First-principles data

| Crystal | Case | Theory | Remark | Result |
|---|---|---|---|---|
| the transition state of the gas-phase oxidative addition Co(CH2CHCH2)(CO)2 + NH3 → CoH(CH2CHCH2)(NH2)(CO)2 | singlet path | ωB97X-D3(BJ) | - | N-H distance (breaking bond) 1.66 Å; N-H Mayer bond order (breaking bond) 0.30; Co-N distance (forming bond) 1.97 Å; Co-N Mayer bond order (forming bond) 0.72; Co-H distance (forming bond) 1.45 Å; Co-H Mayer bond order (forming bond) 0.61 |
| non-crystalline InGaZnO4 | Zn atom (with a share of the trapped electrons; neighbours O at 1.96, 2.02 and 2.05 Å; nearest metal Ga at 2.34 Å; 2.4 Å from the defect) at interstitial H (charge -1; as a hydroxyl; nearest metals Zn at 2.4 Å, Zn at 2.5 Å, Zn at 2.6 Å, In at 2.6 Å and Ga at 2.8 Å) | r²SCAN | such values missed their lab check; a learned potential made the glass; it may ionize in a larger cell; metals trap two of the electrons, and in HSE06 such forms are almost never as stable as charge +1 | quadrupole coupling C_Q of ⁶⁷Zn -16.9 MHz; field-gradient asymmetry η 0.24 |
| NH3 adsorbed on bare Ru(10-10) | coverage 1.09 per nm², intact | RPBE | the same calculation in r2SCAN+rVV10 missed its lab check | adsorption energy (negative if bound) -0.80 eV |
| Si(100)-(2×1), with one H on each dimer atom | Al atom (in C5H13AlO; bonded to O and 2 C, and to Si of the surface) of reacted AlMe2(OiPr) (inserted into a surface Si-Si bond), coverage 0.85 per nm² | PBEsol ΔSCF on r²SCAN+rVV10 geometries | its lab check passed, but had no case like this; its calibration, in a metal, may not carry over; other products may be lower | core-level Al 2p3/2 binding energy (from the vacuum level of the adsorbate-free surface, calibrated to one measured line) 77.34 eV |
| the aqueous cleavage of the Si-N bond of Si(OH)3-NHSi(OH)3 (a cluster model of silicon nitride) by HF | 3 further explicit waters, etchant at 1 mol/L, associative path | ωB97M-V/C-PCM//B3LYP-D4 | this method missed its lab check; ωB97M-V's Si-N barriers are far below those from measured etch rates | Gibbs energy barrier at 25 °C (largest rise from the reactants or any minimum reached first) 43.2 kJ/mol; log10 of the Eyring rate per bond in s⁻¹ (25 °C, 1 mol/L of etchant) 5.2 |
| tetragonal rutile tin dioxide | Re at the Sn position, charge +3, atom: Sn with 6 O at 2.02 to 2.23 Å, 3.2 Å from the defect | r²SCAN ΔSCF | such values missed their lab check, which had only other elements; less sure, as charge may have moved towards the hole | core-level Sn 3d binding-energy shift (relative to the perfect crystal) 1.39 eV; final-state (screening) part of the Sn 3d shift (relative to the perfect crystal) -0.13 eV |
| surface decomposition of AlClI2* to AlClI* + I* on the Al termination of Al3Ti(110) | - | r²SCAN+rVV10//rev-vdW-DF2 | this method puts whole depositions too far uphill | reaction energy (each species adsorbed separately) 0.01 eV |
| O2/SiO2 (single molecule on a pristine free-standing hexagonal bilayer) | - | rev-vdW-DF2 on r²SCAN+rVV10 geometries | r2SCAN+rVV10 missed its lab check on the few such cases measured | adsorption energy (in its physisorption well, negative if bound) -0.107 eV; energy relative to the free gas (in its well within the opening) -0.078 eV |